DFT results

With MS2, we obtain for CsLi2VO4 (I-42m) a cell volume per atom of 14.6 Å³/atom.

Calculations on AgHg2GaTe4 (I-42m, tetragonal) (cell parameters taken from AgCd2GaTe4) with DFT-r2SCAN yield a mean nearest-neighbour (NN) spacing of 2.712 Å and a Hg-site bond length averaged over the 4 nearest neighbours of 2.838 Å.